Calculated properties

formula, space group, system, expt., method, remark, result
TaMo3W4B4, Amm2, -, -, DFT-r2SCAN, -, volumetric mass density 13.94 g/cm^3; mean nearest-neighbour distance 2.331 Å; lattice parameter a 4.789 Å; lattice constant b 7.871 Å; cell length c 7.884 Å; mean nearest-neighbour (NN) distance of tantalum for a coordination number of 15 2.787 Å
(11-20) Fe2CoNi surface, R3m, 6.2 Å film, -, DFT (LDA), -, largest atomic spin magnetic moment 3.045 μ_B
(100) Fr2RbNbTe4 surface, I-42m, 18.4 Å film, -, vdW-DF-cx, "doubtful: the cells may differ in a second way, such as a distortion that only some of them made, so their differences needn't come from the stated change", theoretical E_g^dir 1.181 eV
SrCo2N2, I4/mcm, -, -, WC, -, volume 14.6 Å^3/atom
SrCu2O3, Cmmm, "gold replacing copper, 1 in 12", -, DFT-r2SCAN, -, density of electronic states g(E) within roughly 0.4 eV on either side of the Fermi level 0.292 states/eV per atom
MgMnHfSe4, Imma, "neutral antisite hafnium on the manganese sublattice, 28-atom cell", -, DFT-PBEsol, -, mean radial shift ⟨Δr⟩ of the defect's first neighbours (negative if inward) 0.024 Å; greatest distance moved by any host atom 0.114 Å
MgSnAt4, -, "neutral astatine vacancy (next to 1 Mg and 2 Sn) in a sheet, 36-atom cell", -, DFT-HSE06, -, CBM depth below vacuum 3.90 eV
(010) NaO surface, Immm, 12.1 Å film, -, rev-vdW-DF2, -, theoretical electronic band gap 1.21 eV
ScZrTaO6, P42nm, "(100) surface, 4.8 Å film", -, WC, -, ionization potential 7.52 eV
Ir5RhCo8, C2, -, -, DFT-r2SCAN, -, magnetic moment 1.23 μB/atom
(11-20) Hf2CSn surface, R3m, 8.2 Å film, -, HSEsol, -, density of electronic states g(E) within roughly 0.2 eV on either side of the Fermi level 0.352 states/eV per atom
(10-10) TiNiSi surface, P-62m, 5.2 Å film, -, BEEF-vdW, -, work function Φ 3.80 eV
(10-10) TiRh3 surface, P63/mmc, 9.4 Å film, "bulk TiRh3 (Pm-3m): band gap = 0 eV (a metal, no gap)", DFT-HSE06, -, theoretical electronic band gap 0.00 eV
V2Ru3, I4/mmm, "titanium replacing vanadium, 1 in 10", -, r2SCAN+rVV10, -, density of electronic states g(E) within roughly 0.4 eV on either side of the Fermi level 0.770 states/eV per atom
VTaCSe2, -, "Br substituting for Se (next to 3 Ta) in a sheet, 12.5% Br", -, DFT (LDA), -, density of electronic states g(E) within roughly 0.4 eV on either side of the Fermi level 0.309 states/eV per atom
(100) Sc2MnGe2 surface, P4/mbm, 9.8 Å film, -, DFT-r2SCAN, not the ground state, specific surface energy 1.64 J m-2